Computed values

formula & space group & system & functional & remark & result \\
\hline
Mo$_2$Si & I4/mcm, no. 140 & chromium dopant on a molybdenum site (Cr$_{Mo}$), 1 out of 16 & HSE06 hybrid DFT & - & N(E) within ~0.4 eV of E$_F$ 0.562 states/eV per atom \\
ZnPdYGe$_2$ & I$\bar{4}$m2, no. 119 & - & HSE06 hybrid DFT & - & N(E) within ~0.4 eV of E$_F$ 0.178 states/eV per atom \\
TaTi$_2$Si$_5$Ge & P1, no. 1 & - & r2SCAN+D3(BJ) & - & N(E) within ~0.4 eV of E$_F$ 0.288 states/eV per atom; energy relative to the composition-weighted average of Ti$_2$TaGe$_6$ and Ti$_2$TaSi$_6$ in their C222 forms 10.52 meV atom⁻¹ \\
Co$_2$RhNb & P4/mmm, no. 123 & neutral antisite niobium on the rhodium sublattice (Nb$_{Rh}$), supercell of 32 atoms & DFT (PBEsol) & - & N(E) within ~0.4 eV of E$_F$ 0.941 states/eV per atom \\
V$_3$NbTa$_4$C$_8$ & Pmm2, no. 25 & neutral tantalum vacancy (Vac$_{Ta}$) (site 2 of 3), supercell of 32 atoms & r2SCAN+SOC & - & N(E) within ~0.4 eV of E$_F$ 0.337 states/eV per atom \\
Al$_5$IrHf & P4/mmm, no. 123 & tantalum dopant on a hafnium site (Ta$_{Hf}$), 1 out of 4 & DFT (PBEsol) & - & N(E) within ~0.4 eV of E$_F$ 0.379 states/eV per atom \\
Al$_5$Cu & P$\bar{3}$m1, no. 164 & gold dopant on a copper site (Au$_{Cu}$), 1 out of 4 & rev-vdW-DF2 & - & N(E) within ~0.4 eV of E$_F$ 0.397 states/eV per atom \\
Rh & Fm-3m & Sn substituting for Rh, 1 in 27 & DFT (PBEsol) & - & N(E) within ~0.4 eV of E$_F$ 1.386 states/eV per atom \\
AuTi & P4/mmm, no. 123 & hafnium dopant on a titanium site (Hf$_{Ti}$), 1 out of 16 & DFT (PBEsol) & - & N(E) within ~0.4 eV of E$_F$ 1.183 states/eV per atom \\
W$_7$Ta & Pm$\bar{3}$, no. 200 & zirconium dopant on a tantalum site (Zr$_{Ta}$), 1 out of 8 & OFR2 & doubtful & N(E) within ~0.4 eV of E$_F$ 0.522 states/eV per atom \\
Co$_2$TaTi & P4/mmm, no. 123 & neutral tantalum vacancy (V$_{Ta}$), supercell of 32 atoms & MGGAC & - & N(E) within ~0.4 eV of E$_F$ 0.910 states/eV per atom \\
Pt3Au2Cu4 & C2/m & neutral Cu-on-Pt antisite (next to 3 Au, 6 Cu and 3 Pt), 36-atom cell & r2SCAN meta-GGA & - & N(E) within ~0.4 eV of E$_F$ 0.401 states/eV per atom \\
PtTe$_2$ & P$\bar{3}$m1, no. 164 & niobium dopant on a platinum site (Nb$_{Pt}$), dopant: Nb, 16.7% & r2SCAN meta-GGA & - & N(E) within ~0.4 eV of E$_F$ 0.334 states/eV per atom \\
Y2IrNi & Fm-3m & - & r2SCAN meta-GGA & - & N(E) within ~0.4 eV of E$_F$ 0.526 states/eV per atom \\
Ba2MgAu4Ge3 & C222 & As substituting for Ge (5-fold site), 1 in 9 & optB88-vdW & - & N(E) within ~0.4 eV of E$_F$ 0.411 states/eV per atom \\
W$_2$TaTi & P$\bar{3}$m1, no. 164 & neutral antisite titanium on the tungsten sublattice (Ti$_{W}$) (next to 4 Ta, 3 Ti and 1 W), supercell of 36 atoms & DFT (PBEsol) & - & N(E) within ~0.4 eV of E$_F$ 1.061 states/eV per atom \\